DFT results

compound & symmetry & method & result \\
\hline
monoclinic Al$_{7}$Hf$_{3}$ & C2/m & r2SCAN & interband contribution to ε$_{2}$ at 3 eV 17; interband contribution to ε$_{2}$ at 5 eV 12 \\
tetragonal CuFeTi$_{4}$ & P4/mmm & r2SCAN & interband contribution to ε$_{2}$ at 0.5 eV 59; interband contribution to ε$_{2}$ at 0.75 eV 37; interband contribution to ε$_{2}$ at 1 eV 35; interband contribution to ε$_{2}$ at 1.25 eV 39; interband contribution to ε$_{2}$ at 1.5 eV 28; interband contribution to ε$_{2}$ at 2 eV 32 \\
trigonal Ga$_{2}$Ge$_{2}$Y & P$\bar{3}$m1 & r2SCAN & interband contribution to ε$_{2}$ at 3 eV 19; interband contribution to ε$_{2}$ at 5 eV 8.6 \\
tetragonal Cu$_{3}$La$_{2}$MgZn$_{4}$ & P$\bar{4}$m2 & r2SCAN & interband contribution to ε$_{2}$ at 3 eV 7.0; interband contribution to ε$_{2}$ at 5 eV 4.8 \\
tetragonal Au$_{5}$Pt$_{4}$ & I4/mmm & r2SCAN & interband contribution to ε$_{2}$ at 3 eV 10; interband contribution to ε$_{2}$ at 5 eV 5.4 \\
orthorhombic Cr$_{2}$MnMoO$_{8}$ & Cmmm & r2SCAN+U & interband contribution to ε$_{2}$ at 0.5 eV 5.0; interband contribution to ε$_{2}$ at 0.75 eV 2.0; interband contribution to ε$_{2}$ at 1 eV 2.0; interband contribution to ε$_{2}$ at 1.25 eV 3.0; interband contribution to ε$_{2}$ at 1.5 eV 3.4; interband contribution to ε$_{2}$ at 2 eV 5.7 \\
rhombohedral CHf$_{2}$Sb & R$\bar{3}$m & r2SCAN & interband contribution to ε$_{2}$ at 0.5 eV 42; interband contribution to ε$_{2}$ at 0.75 eV 40; interband contribution to ε$_{2}$ at 1 eV 36; interband contribution to ε$_{2}$ at 1.25 eV 24; interband contribution to ε$_{2}$ at 1.5 eV 14; interband contribution to ε$_{2}$ at 2 eV 13 \\
tetragonal B$_{2}$Ru$_{5}$Zr$_{3}$ & P4/mbm & r2SCAN & interband contribution to ε$_{2}$ at 0.5 eV 56; interband contribution to ε$_{2}$ at 0.75 eV 36; interband contribution to ε$_{2}$ at 1 eV 23; interband contribution to ε$_{2}$ at 1.25 eV 17; interband contribution to ε$_{2}$ at 1.5 eV 16; interband contribution to ε$_{2}$ at 2 eV 22 \\
orthorhombic BaNiZn$_{2}$ & Cmcm & r2SCAN & interband contribution to ε$_{2}$ at 0.5 eV 63; interband contribution to ε$_{2}$ at 0.75 eV 39; interband contribution to ε$_{2}$ at 1 eV 32; interband contribution to ε$_{2}$ at 1.25 eV 23; interband contribution to ε$_{2}$ at 1.5 eV 17; interband contribution to ε$_{2}$ at 2 eV 12 \\
monoclinic As$_{2}$Se$_{6}$Te & C2/m & r2SCAN+rVV10 & interband contribution to ε$_{2}$ at 3 eV 26; interband contribution to ε$_{2}$ at 5 eV 8.2 \\
CaTi2Rh3 & P4/mmm & r2SCAN & interband contribution to ε$_{2}$ at 0.5 eV 51; interband contribution to ε$_{2}$ at 0.75 eV 46; interband contribution to ε$_{2}$ at 1 eV 37; interband contribution to ε$_{2}$ at 1.25 eV 28; interband contribution to ε$_{2}$ at 1.5 eV 21; interband contribution to ε$_{2}$ at 2 eV 16 \\
monoclinic Au$_{3}$Ga$_{3}$Pd & C2/m & r2SCAN & interband contribution to ε$_{2}$ at 3 eV 10; interband contribution to ε$_{2}$ at 5 eV 5.9 \\
orthorhombic CaPRhSr & Amm2 & r2SCAN & interband contribution to ε$_{2}$ at 0.5 eV 14; interband contribution to ε$_{2}$ at 0.75 eV 6.2; interband contribution to ε$_{2}$ at 1 eV 5.4; interband contribution to ε$_{2}$ at 1.25 eV 5.8; interband contribution to ε$_{2}$ at 1.5 eV 13; interband contribution to ε$_{2}$ at 2 eV 17 \\
tetragonal PSe$_{3}$Y$_{4}$ & I4/mmm & r2SCAN & interband contribution to ε$_{2}$ at 0.5 eV 32; interband contribution to ε$_{2}$ at 0.75 eV 33; interband contribution to ε$_{2}$ at 1 eV 8.4; interband contribution to ε$_{2}$ at 1.25 eV 3.5; interband contribution to ε$_{2}$ at 1.5 eV 2.1; interband contribution to ε$_{2}$ at 2 eV 1.4 \\
tetragonal Co$_{3}$Mn$_{4}$Rh & I4/mmm & r2SCAN & interband contribution to ε$_{2}$ at 0.5 eV 62; interband contribution to ε$_{2}$ at 0.75 eV 28; interband contribution to ε$_{2}$ at 1 eV 20; interband contribution to ε$_{2}$ at 1.25 eV 15; interband contribution to ε$_{2}$ at 1.5 eV 11; interband contribution to ε$_{2}$ at 2 eV 17 \\
Sr2Rh4Ga3Sn & P-4m2 & r2SCAN & interband contribution to ε$_{2}$ at 3 eV 7.8; interband contribution to ε$_{2}$ at 5 eV 3.8 \\
orthorhombic B$_{4}$RuSc & Cmmm & r2SCAN & interband contribution to ε$_{2}$ at 0.5 eV 25; interband contribution to ε$_{2}$ at 0.75 eV 23; interband contribution to ε$_{2}$ at 1 eV 16; interband contribution to ε$_{2}$ at 1.25 eV 17; interband contribution to ε$_{2}$ at 1.5 eV 17; interband contribution to ε$_{2}$ at 2 eV 18 \\
tetragonal CuRh$_{3}$Si$_{4}$Y$_{2}$ & P$\bar{4}$m2 & r2SCAN & interband contribution to ε$_{2}$ at 3 eV 7.7; interband contribution to ε$_{2}$ at 5 eV 7.0 \\
Sr$_{2}$RhPdH$_{6}$ & I4/mmm & r2SCAN & interband contribution to ε$_{2}$ at 0.5 eV 0.18; interband contribution to ε$_{2}$ at 0.75 eV 5.0; interband contribution to ε$_{2}$ at 1 eV 26; interband contribution to ε$_{2}$ at 1.25 eV 30; interband contribution to ε$_{2}$ at 1.5 eV 17; interband contribution to ε$_{2}$ at 2 eV 5.1 \\
tetragonal MoRh & P4/mmm & r2SCAN & interband contribution to ε$_{2}$ at 0.5 eV 22; interband contribution to ε$_{2}$ at 0.75 eV 28; interband contribution to ε$_{2}$ at 1 eV 40; interband contribution to ε$_{2}$ at 1.25 eV 55; interband contribution to ε$_{2}$ at 1.5 eV 56; interband contribution to ε$_{2}$ at 2 eV 42 \\
Tb2Al3Ge4 & Cmce & r2SCAN & interband contribution to ε$_{2}$ at 0.5 eV 46; interband contribution to ε$_{2}$ at 0.75 eV 38; interband contribution to ε$_{2}$ at 1 eV 42; interband contribution to ε$_{2}$ at 1.25 eV 44; interband contribution to ε$_{2}$ at 1.5 eV 43; interband contribution to ε$_{2}$ at 2 eV 35 \\
tetragonal AuGe$_{2}$SrZn & I$\bar{4}$m2 & r2SCAN & interband contribution to ε$_{2}$ at 3 eV 17; interband contribution to ε$_{2}$ at 5 eV 6.4 \\
tetragonal IrNbRhW & I$\bar{4}$m2 & r2SCAN & interband contribution to ε$_{2}$ at 0.5 eV 45; interband contribution to ε$_{2}$ at 0.75 eV 15; interband contribution to ε$_{2}$ at 1 eV 13; interband contribution to ε$_{2}$ at 1.25 eV 16; interband contribution to ε$_{2}$ at 1.5 eV 20; interband contribution to ε$_{2}$ at 2 eV 36 \\
orthorhombic Mg$_{2}$PdSc$_{3}$ & Cmmm & r2SCAN & interband contribution to ε$_{2}$ at 0.5 eV 78; interband contribution to ε$_{2}$ at 0.75 eV 46; interband contribution to ε$_{2}$ at 1 eV 31; interband contribution to ε$_{2}$ at 1.25 eV 22; interband contribution to ε$_{2}$ at 1.5 eV 19; interband contribution to ε$_{2}$ at 2 eV 14 \\
La5AuAl19 & I4mm & r2SCAN & interband contribution to ε$_{2}$ at 0.5 eV 83; interband contribution to ε$_{2}$ at 0.75 eV 56; interband contribution to ε$_{2}$ at 1 eV 49; interband contribution to ε$_{2}$ at 1.25 eV 37; interband contribution to ε$_{2}$ at 1.5 eV 29; interband contribution to ε$_{2}$ at 2 eV 26 \\
TaNiRuZn & I-4m2 & r2SCAN & interband contribution to ε$_{2}$ at 0.5 eV 34; interband contribution to ε$_{2}$ at 0.75 eV 25; interband contribution to ε$_{2}$ at 1 eV 22; interband contribution to ε$_{2}$ at 1.25 eV 22; interband contribution to ε$_{2}$ at 1.5 eV 23; interband contribution to ε$_{2}$ at 2 eV 27 \\
hexagonal BSnTa$_{2}$ & P6$_{3}$/mmc & r2SCAN & interband contribution to ε$_{2}$ at 0.5 eV 28; interband contribution to ε$_{2}$ at 0.75 eV 26; interband contribution to ε$_{2}$ at 1 eV 23; interband contribution to ε$_{2}$ at 1.25 eV 32; interband contribution to ε$_{2}$ at 1.5 eV 22; interband contribution to ε$_{2}$ at 2 eV 12 \\
NdCoAl4 & Pmma & r2SCAN & interband contribution to ε$_{2}$ at 0.5 eV 21; interband contribution to ε$_{2}$ at 0.75 eV 21; interband contribution to ε$_{2}$ at 1 eV 29; interband contribution to ε$_{2}$ at 1.25 eV 45; interband contribution to ε$_{2}$ at 1.5 eV 41; interband contribution to ε$_{2}$ at 2 eV 23 \\
orthorhombic Cu$_{2}$SnSr$_{2}$ & Immm & r2SCAN & interband contribution to ε$_{2}$ at 0.5 eV 23; interband contribution to ε$_{2}$ at 0.75 eV 22; interband contribution to ε$_{2}$ at 1 eV 21; interband contribution to ε$_{2}$ at 1.25 eV 29; interband contribution to ε$_{2}$ at 1.5 eV 31; interband contribution to ε$_{2}$ at 2 eV 18 \\
tetragonal As$_{2}$La$_{2}$OSc$_{2}$ & I4/mmm & r2SCAN & interband contribution to ε$_{2}$ at 3 eV 7.1; interband contribution to ε$_{2}$ at 5 eV 9.7 \\
TaNiIrZn & F-43m & r2SCAN & interband contribution to ε$_{2}$ at 3 eV 21; interband contribution to ε$_{2}$ at 5 eV 11 \\
cubic Ga$_{16}$Hf$_{6}$Ni$_{7}$ & Fm$\bar{3}$m & r2SCAN & interband contribution to ε$_{2}$ at 3 eV 14; interband contribution to ε$_{2}$ at 5 eV 13 \\